Simulation summary

| Compound | Symmetry | Case | Method | Remark | Result |
|---|---|---|---|---|---|
| Pd1 Pt3 | P63/mmc | - | r2SCAN+D3(BJ)-ATM | - | density of states within about 0.2 eV of the Fermi level 1.733 states/eV per atom |
| Ag2 Al4 La3 | C2/m | - | r2SCAN meta-GGA | - | lattice constant a 11.33 Å; lattice constant b 4.718 Å; lattice constant c 8.909 Å; density 5.593 g/cm³; mean distance to the nearest neighbour 2.885 Å; β of the conventional cell 112.6 ° |
| As2 Fe2 Se1 Te1 | P-1 | - | r2SCAN meta-GGA | doubtful | hole mass (harmonic mean over directions) 1.330 m_e |
| Al1 Ta1 Ti1 W1 | - | (110) film, roughly 12 Å in thickness, outermost Al sites occupied by Cu | r2SCAN meta-GGA | - | density of states within about 0.2 eV of the Fermi level 0.682 states/eV per atom |
| As1 Ga2 In3 N1 Sb3 | P1 | - | DFT (PBEsol) | - | energy of mixing from In3Ga2N2Sb3 and In3Ga2As2Sb3 in the C2 structure 1.578 meV/atom |
| Hf2 Ta1 Te6 | C2/m | - | BEEF-vdW | doubtful: it includes the strain energy of another functional's geometry | formation energy -0.59 eV per atom |
| stannite Cu2CdSnS4 | I-42m | I(S) center, site fraction 1/16 | r2SCAN-L | doubtful: it includes the strain energy of another functional's geometry | substitution energy 1.23 eV |
| CuPN2 | I-42d | Pt substituting for P, 10% Pt | r2SCAN meta-GGA | - | calculated widest gap near the Fermi level 1.399 eV; calculated gap between filled and empty levels 0.073 eV |
| MgHfZrAg | P4mm | (110) surface, 11.1 Å film | DFT-LDA | - | density of states within about 0.2 eV of the Fermi level 0.993 states/eV per atom |
| Ag1 Pd1 Si2 Zn1 | C2 | - | r2SCAN+D3(BJ)-ATM | doubtful | energy of mixing from Pd2ZnSi2 and Ag2ZnSi2 in the C2/m structure 6.015 meV/atom |
| In3 O2 Y6(101) slab | I4/mmm | film thickness 13.7 Å | DFT (PBEsol) | - | density of states within about 0.2 eV of the Fermi level 0.666 states/eV per atom |
| InGa3P2As2 | R3m | Se substituting for P (next to 3 Ga and 1 In), 1 in 8 | HSE06 hybrid DFT | - | calculated widest gap near the Fermi level 0.694 eV; calculated gap between filled and empty levels 0.000 eV |
| Ga5 In1 Se5 Te1 | - | sheet | HSE06 hybrid DFT | - | calculated widest gap near the Fermi level 2.572 eV; calculated gap between filled and empty levels 2.572 eV |
| RbKCa2Sb2 | P4mm | Sr substituting for Rb, 1 in 4 | HSE06 hybrid DFT | doubtful: it includes the strain energy of another functional's geometry | substitution energy 0.55 eV |
| Co3 Ni1 S4 Se4 | C2/m | - | r2SCAN+rVV10 | - | density 5.721 g/cm³; mean distance to the nearest neighbour 2.268 Å; lattice constant a 9.868 Å; lattice constant b 6.756 Å; lattice constant c 7.611 Å; β of the conventional cell 129.0 ° |
| Cd3 Pb1 Se2 Te2 | Amm2 | - | HSEsol | - | calculated band gap 1.47 eV |